amorphous Si2N2O with surface NH2 (1.7 nm⁻²), OH (3.4 nm⁻²) and NH (3.4 nm⁻²), band of the bend of NH bonded to two Si (mixed with the antisymmetric Si-N stretch of NH bonded to two Si; 4 modes per cell), 1.2 nm² surface cell; rev-vdW-DF2 (remark: not checked against measurements; one small patch, and a learned potential made the glass); I_IR per cell (E ⊥ surface) 51 km/mol